{"formula": "clean Si(001)-(2×1)", "case": "reaction BH3(g) → BH2* + H* (dissociative adsorption) at the two atoms of one dimer (bare Ge and bare Ge), A = 2.36 nm² per surface cell", "xc": "r2SCAN+rVV10", "remark": "not checked against measurements", "binding energy before reaction (negative if bound) [eV]": -1.52, "reaction energy from separated reactants to product [eV]": -1.54}
{"formula": "β-Si₃N₄(0001) (θ_F = 6.0 nm⁻², θ_NH = 6.0 nm⁻²)", "case": "ligand transfer F* + Sn(acac)2 → acac* + SnF(acac), which hands acac to a top Si atom (originally bonded to 3 N and 1 F), surface area of 1.50 nm² per cell", "xc": "RPBE//r2SCAN+rVV10", "remark": "not checked against measurements", "initial-state adsorption energy E_ads (negative values indicate binding) [eV]": 0.44, "energy of the adsorbed product state with respect to the separated reactants [eV]": 1.63, "overall reaction energy for the lowest-energy surface structure found, separated reactants to separated products [eV]": 0.82}
{"formula": "Si(100)-(2×1), with one Cl on each dimer atom", "case": "etch step (*Ge)(*Si)(*SiCl)SiCl + HCl(g) → (*Ge)(*Si)SiCl2 + *SiHCl (HCl breaking the Si-Si dimer bond; Ge in place of one of the site's Si neighbours), 1.18 nm² cell", "xc": "ωB97M-V//r2SCAN+rVV10", "remark": "not checked against measurements", "initial-state adsorption energy E_ads (negative values indicate binding) [eV]": -0.15, "reaction energy relative to the separated reactants [eV]": -0.22}
{"formula": "α-cristobalite SiO₂(101) surface with 4.9 single silanols/nm²", "case": "etch step (*O)3SiF + NH3(g) → (*O)2SiF(NH2) + *OH (NH3 breaking the Si-O back bond), simulation cell of 1.63 nm²", "xc": "HSE06-D3(BJ)//r2SCAN+rVV10 with a ωB97M-V cluster correction", "remark": "not checked against measurements", "binding energy of the reactant to the surface (negative if bound) [eV]": -0.78, "product energy relative to the separated reactants [eV]": 0.34}
{"formula": "ScF₃(100), fivefold site", "case": "ligand transfer F* + Si(CH3)4 → CH3* + SiF(CH3)3, which hands CH3 to a top Sc atom (originally bonded to 5 F), surface area of 1.62 nm² per cell", "xc": "RPBE//r2SCAN+rVV10", "remark": "not checked against measurements", "initial-state adsorption energy E_ads (negative values indicate binding) [eV]": -0.08, "energy of the adsorbed product state with respect to the separated reactants [eV]": 1.24, "overall reaction energy for the lowest-energy surface structure found, separated reactants to separated products [eV]": 1.83}
{"formula": "hydroxyl-covered α-Al₂O₃(0001) surface bearing 15.3 bridging OH groups nm⁻²", "case": "reaction O-H* + AlCl3 → O-AlCl2* + HCl (first ligand exchange), A = 1.37 nm² per surface cell", "xc": "ωB97M-V//r2SCAN+rVV10", "remark": "not checked against measurements", "binding energy before reaction (negative if bound) [eV]": -2.99, "reaction energy ΔE, separated reactants → separated products [eV]": -1.64, "energy of the separated products relative to the separated reactants, at the best site found [eV]": -1.89, "pre-desorption reaction energy, from separated reactants to adsorbed products [eV]": -2.16, "desorption energy of the gas-phase product [eV]": 0.51}
{"formula": "H-covered In0.5Ga0.5P(001)-2×2", "case": "reaction Mg(C5H5)2(g) + H* → MgC5H5* + C5H6(g) (exchange with a surface group; the molecule's C atom bonds to the surface group's H atom, and the rest of the molecule stays on the surface) at a surface P atom, one H on each dimer, 1.28 nm² cell", "xc": "HSE06-D3(BJ)//r2SCAN+rVV10", "remark": "not checked against measurements; one random arrangement of the alloy", "binding energy before reaction (negative if bound) [eV]": -1.11, "reaction energy ΔE, separated reactants → separated products [eV]": -0.09, "pre-desorption reaction energy, from separated reactants to adsorbed products [eV]": -0.52, "desorption energy of the gas-phase product [eV]": 0.44}
{"formula": "clean (2×1)-reconstructed Si₀.₇₅Ge₀.₂₅(001) under −1.0% epitaxial strain, matched to Si", "case": "reaction PH3(g) → PH2* + H* (dissociative adsorption; PH2 goes to the Si atom and H to the Ge atom) at the two atoms of one dimer (bare Si and bare Ge), A = 2.36 nm² per surface cell", "xc": "HSE06-D3(BJ)//r2SCAN+rVV10", "remark": "not checked against measurements; one random arrangement of the alloy", "binding energy before reaction (negative if bound) [eV]": -1.41, "reaction energy from separated reactants to product [eV]": -1.94}
{"formula": "H-terminated Ge(111)", "case": "reaction SnCl4(g) + H* → SnCl3* + HCl(g) (exchange with a surface group; the two bonds swap partners) at a surface Ge atom, A = 1.25 nm² per surface cell", "xc": "r2SCAN+rVV10", "remark": "not checked against measurements", "binding energy before reaction (negative if bound) [eV]": -0.34, "reaction energy ΔE, separated reactants → separated products [eV]": -0.44, "pre-desorption reaction energy, from separated reactants to adsorbed products [eV]": -0.71, "desorption energy of the gas-phase product [eV]": 0.27}
{"formula": "hydroxylated rutile SnO₂(110) with 4.7 terminal OH and 4.7 bridging OH per nm²", "case": "reaction O-H* + SnCl4 → O-SnCl3* + HCl (first ligand exchange), A = 1.29 nm² per surface cell", "xc": "HSE06-D3(BJ)//r2SCAN+rVV10", "remark": "not checked against measurements; sensitive to the slab's thickness", "binding energy before reaction (negative if bound) [eV]": -1.13, "reaction energy ΔE, separated reactants → separated products [eV]": 0.06, "energy of the separated products relative to the separated reactants, at the best site found [eV]": -0.15, "pre-desorption reaction energy, from separated reactants to adsorbed products [eV]": -0.45, "desorption energy of the gas-phase product [eV]": 0.51}
{"formula": "clean (001) surface of GaAs in the c(4×4)β structure", "case": "reaction Si2H6(g) → SiH3* + SiH3* (dissociative adsorption) at the two atoms of one dimer (bare As and bare As), middle dimer in its block, cell area 1.28 nm²", "xc": "RPBE//r2SCAN+rVV10", "remark": "not checked against measurements", "binding energy before reaction (negative if bound) [eV]": 0.34}
{"formula": "fluorinated monoclinic HfO2(-111), with 18.3 F per nm²", "case": "ligand transfer F* + HI → I* + HF, which hands I to a top Hf atom (originally bonded to 5 F and 3 O), 1.31 nm² cell", "xc": "r2SCAN+rVV10", "remark": "not checked against measurements; the starting site has a lower form; the surface is metastable, as it has a lower form", "initial-state adsorption energy E_ads (negative values indicate binding) [eV]": -0.38, "overall reaction energy, separated reactants to separated products [eV]": 0.66, "energy of the adsorbed product state with respect to the separated reactants [eV]": 0.22, "desorption energy of the volatile product [eV]": 0.44}
{"formula": "hydroxylated monoclinic ZrO2(-111), with 2.3 terminal OH, 2.3 bridging OH and 2.3 H2O per nm²", "case": "reaction O-H* + Hf(NEtMe)4 → O-Hf(NEtMe)3* + HNEtMe (first ligand exchange), A = 1.33 nm² per surface cell", "xc": "rev-vdW-DF2//r2SCAN+rVV10", "remark": "not checked against measurements; other bonds change too", "binding energy before reaction (negative if bound) [eV]": -1.14}
{"formula": "adsorbate-free GaN(10-10)", "case": "etch step CF4(g) → CF3 (on 1 Ga and 1 N) + F (on 1 Ga) (CF4 breaking its C-F bond), simulation cell of 0.99 nm²", "xc": "rev-vdW-DF2//r2SCAN+rVV10", "remark": "not checked against measurements", "binding energy of the reactant to the surface (negative if bound) [eV]": -0.20, "product energy relative to the separated reactants [eV]": -2.58}
{"formula": "clean Si(001)-(2×1) with one C substituted at the closest like top-layer site that is not bonded to the reaction site", "case": "reaction SiH2Cl2(g) → SiHCl2* + H* (dissociative adsorption) at the two atoms of one dimer (bare Si and bare Si), A = 2.36 nm² per surface cell", "xc": "RPBE//r2SCAN+rVV10", "remark": "not checked against measurements", "binding energy before reaction (negative if bound) [eV]": 0.16, "reaction energy from separated reactants to product [eV]": -1.64}
{"formula": "GaF₃(01-12), fivefold site", "case": "ligand transfer F* + Al(CH3)3 → CH3* + AlF(CH3)2, which hands CH3 to a top Ga atom (originally bonded to 5 F), surface area of 2.01 nm² per cell", "xc": "RPBE//r2SCAN+rVV10", "remark": "not checked against measurements; a ligand has nearly transferred in the adsorbed state", "initial-state adsorption energy E_ads (negative values indicate binding) [eV]": -1.20}